Computed values

r2SCAN ΔSCF on r2SCAN+rVV10 geometries gives a surface O atom (bonded to H and Si, and to Ni of the adsorbate; donating an H bond to O; 0.3 Å below the adsorbate-free surface's top heavy atom) beside the adsorbed product of the step Ni(CO)4 → Ni(CO)3* + CO on α-cristobalite SiO2(101) with 4.9 single silanols per nm² (coverage 0.61 per nm²) (remark: its lab check passed, but had no case like this; the product may have lower forms) an E_B(O 1s) (adsorbate-free surface E_vac = 0, calibrated to one experimental line) of 538.82 eV, an O 1s binding energy shift relative to the substrate peak of 0.85 eV, an O 1s initial-state shift vs. the substrate line of 0.74 eV and a relaxation contribution to the O 1s chemical shift with respect to the substrate peak of 0.11 eV.